Computed values

With DFT (PBEsol), we obtain for the band of the antisymmetric C-H stretch of CH3 bonded to N (the higher in wavenumber of 2 such; 3 modes per cell) at the reacting site after the step N-H* + SiMe2(NMe2)2 → N-SiMe(NMe2)2* + CH4 on β-Si3N4(0001) with 6.0 NH2 and 6.0 NH per nm² (1.5 nm² cell) (remark: not checked against measurements; the product may have lower forms) an infrared intensity I⊥ (per cell, field perpendicular to the surface plane) of 1.3 km/mol. Calculations on the band of the umbrella of CH3 bonded to Si (3 modes per cell) at the reacting site after the step O-H* + SiMe3(NMe2) → O-SiMe3* + HNMe2 on amorphous Al2O3 surface with 7.2 OH groups per nm² (1.1 nm² cell) with r2SCAN+rVV10 (remark: not checked against measurements; one small patch, and a learned potential made the glass; the product may have lower forms) yield an infrared intensity I⊥ (per cell, field perpendicular to the surface plane) of 36 km/mol. With rev-vdW-DF2, we obtain for the band of the bend of SiH bonded to three Si (4 modes per cell) at the reacting site before the step Cl* + H* → HCl(g) (at two bonded surface atoms (Si-Cl and Ge-H)) on otherwise H-terminated Si(110) (1.3 nm² cell) (remark: not checked against measurements) an infrared intensity I⊥ (per cell, field perpendicular to the surface plane) of 1.9 km/mol. With DFT (PBEsol), we obtain for the band of the torsion of OH bonded to Si (one mode per cell) at the reacting site before the step O-SiHCl2* + H2O → O-SiHCl(OH)* + HCl (earlier: SiHCl3 binds at O-H and loses Cl as HCl) on amorphous SiO2 with 4.1 OH per nm² (1.5 nm² cell) (remark: not checked against measurements; one small patch, and a learned potential made the glass; less sure, as it couples to atoms that were held; rough, from few k-points) an integrated IR absorption intensity per cell, summed over both in-plane polarisations of 79 km/mol. With rev-vdW-DF2, we obtain for the band of the rock of CH3 bonded to C (mixed with the rock of CH2 bonded to C and N; the 3rd highest in wavenumber of 3 such; 2 modes per cell) at the reacting site after the step N-H* + Hf(NEtMe)4 → N-Hf(NEtMe)3* + HNEtMe on NH2/H-terminated AlN(10-10) (one NH2 on each surface Al, one H on each surface N) (0.9 nm² cell) (remark: not checked against measurements; the product may have lower forms) an infrared intensity I⊥ (per cell, field perpendicular to the surface plane) of 8.0 km/mol. Calculations on the band of the Ge-H stretch of GeH bonded to two Ge (one mode per cell) at the reacting site after the step H* + H* → H2(g) (with both atoms from the first of two neighbouring top atoms that aren't dimerised (GeH-H and GeH-H); each site atom also has an outer H) on H-passivated Ge(001)-2×1 (2.6 nm² cell) with DFT (PBEsol) (remark: not checked against measurements; the product may have lower forms; rough, from few k-points) yield an integrated IR absorption intensity per cell, summed over both in-plane polarisations of 14 km/mol.